Computed values

amorphous Ga-Zn mixed oxide with a molar Ga-to-Zn ratio of 1:5, Ga atom (neighbours O at 1.88, 1.88 and 1.91 Å; H at 2.15 Å; nearest metal Zn at 2.86 Å; 1.57 Å from the defect) with the most spin in its sphere at an O vacancy holding one H (charge 0; as H on metal; the missing O was bonded to 1 Ga and 2 Zn; nearest metals Ga at 1.6 Å, Zn at 1.9 Å, Zn at 1.9 Å, Zn at 2.9 Å and Ga at 3.2 Å) by LAK on r2SCAN geometries (remark: not checked against measurements; a learned potential made the glass; it may ionize in a larger cell; the isotropic part lacks core polarization; this form is never the stable one in HSE06) → A_iso(⁶⁹Ga) 1828 MHz, ⁶⁹Ga principal hyperfine coupling (smallest in magnitude) 1772 MHz, intermediate-magnitude principal value of the ⁶⁹Ga hyperfine tensor 1777 MHz, ⁶⁹Ga hyperfine tensor eigenvalue of greatest magnitude 1935 MHz